First-principles data

## BiRhF6 (space group R-3, No. 148), Sb substituting for Bi, on 1 of 4 sublattice sites
MS-B86bl results
remark: doubtful: it includes the strain energy of another functional's geometry
substitution energy: 0.48 eV

## eta-Mn3N2(101) (space group I4/mmm, No. 139), d_slab = 5.4 Å
HSE06 results
remark: not the ground state; doubtful: it includes the strain energy of another functional's geometry
surface energy: 2.80 J/m2

## Sn2Si4C3Ge3 (space group Pm, No. 6), neutral antisite Si on the Sn sublattice (next to 1 C), 24-atom supercell
vdW-DF2 results
density of states within about 0.4 eV of the Fermi level: 0.223 states/eV per atom

## Mg3Cd3S5Te (space group Cm, No. 8), As substituting for S (site 3 of 5), on 1 of 15 sublattice sites
LDA results
largest spin moment on one atom: 0.224 μB

## Nb11CuO12 (space group I4/mmm, No. 139)
WC results
density of states within about 0.4 eV of the Fermi level: 0.426 states/eV per atom

## Ti4W(010) (space group P2_1/m, No. 11), d_slab = 4.6 Å
r2SCAN results
work function: 4.36 eV

## In2GaP2As (space group Cm, No. 8), neutral P vacancy defect (site 1 of 4), 36-atom supercell
r2SCAN results
remark: doubtful
calculated widest gap near the Fermi level: 0.528 eV

## AgCdInS3 (space group Cm)
PET-OMat-S (machine-learned potential) results
bulk modulus: 51 GPa

## BN (space group F-43m, No. 216), Ga substituting for B, on 1 of 27 sublattice sites
MACE-MPA-0 (machine-learned potential) results
substitution energy: 4.58 eV

## TiNbNi2Zn2(11-20) (space group P-3m1, No. 164), d_slab = 8.5 Å
r2SCAN results
mean distance to the nearest neighbour: 2.481 Å
distance between the film's outermost nuclei: 6.823 Å
shortest distance between two atoms: 2.415 Å

## AcHO2 (space group P2_1/m, No. 11)
r2SCAN results
formation energy: -2.74 eV/atom

## VW4CN4 (space group P3m1, No. 156), neutral W vacancy defect (site 4 of 4), 40-atom supercell
HSE06 results
density of states within about 0.4 eV of the Fermi level: 0.268 states/eV per atom

## Yb4Rh7Ge6 (space group Im-3m, No. 229), neutral Rh vacancy defect (4-fold site), 34-atom supercell
r2SCAN results
remark: 4f moments left out
density of states within about 0.4 eV of the Fermi level: 0.344 states/eV per atom
net spin moment of the cell: 0.001 μB
largest spin moment on one atom: 0.000 μB

## TiPd9Al2 (space group P4/mmm, No. 123), Pt substituting for Pd (site 3 of 4), on 1 of 36 sublattice sites
r2SCAN-L results
density of states within about 0.4 eV of the Fermi level: 0.622 states/eV per atom

## Ir2PtGe4 (space group C2/m, No. 12)
SOGGA results
remark: doubtful: it includes the strain energy of another functional's geometry
formation energy: -0.32 eV/atom

## KAgHfF6 (space group P312, No. 149), neutral native Ag interstitial, 27-atom cell, chemical potentials of the pure elements
r2SCAN results
formation energy: 2.09 eV